{"formula": "CuAuSn", "sg": "I4/mmm", "case": "Pd dopant on a Cu site (PdCu), substitution level 1/10", "xc": "DFT (PBEsol)", "density of electronic states g(E) within roughly 0.4 eV on either side of the Fermi level [states/eV per atom]": 0.312}
{"formula": "Sn6GeSi5", "sg": "Pm", "case": "neutral Si antisite on the Sn site (SiSn) (site 5 of 6), calculated in a cell of 24 atoms", "xc": "optB88-vdW", "density of electronic states g(E) within roughly 0.4 eV on either side of the Fermi level [states/eV per atom]": 0.062}